- LaHfNbO6 in P-31c, +1% biaxial strain in the (0001) plane: r²SCAN E_strain 2.651 meV atom⁻¹, mean in-plane stress σ∥ (positive = tensile) 2.954 GPa
- CaMgSc₄In₆ in C2/m: vdW-DF3-opt1 average volume per atom 22.6 Å³ per atom
- P in P2/m, +0.5% uniaxial strain along [010]: rVV10 (remark: doubtful: the gap is so narrow that the bands may be crossed or inverted) theoretical energy band gap 0.09 eV [measured: unstrained P (black phosphorus): band gap 0.3 eV (multilayer)]
- TiCuGa₂ in P4/mmm: r2SCAN-L theoretical energy band gap 0.00 eV